{"compound": "LaCoSiP", "space_group": "P4/nmm", "method": "PET-OMat-S (machine-learned potential)", "single-crystal elastic constant C44 [GPa]": 40.19, "Poisson's ratio (Voigt–Reuss–Hill average)": 0.264, "polycrystalline longitudinal sound velocity [km s⁻¹]": 5.355, "transverse elastic wave velocity in the polycrystal [km s⁻¹]": 3.032, "Debye temperature from elastic constants [K]": 377.4}
{"compound": "Ti4Pt5Pd intermetallic", "space_group": "P4/mmm", "method": "PET-MAD-S 1.6 (machine-learned potential)", "single-crystal elastic constant C44 [GPa]": 85.76, "Poisson's ratio (Voigt–Reuss–Hill average)": 0.342, "polycrystalline longitudinal sound velocity [km s⁻¹]": 4.361, "transverse elastic wave velocity in the polycrystal [km s⁻¹]": 2.136, "Debye temperature from elastic constants [K]": 287.4}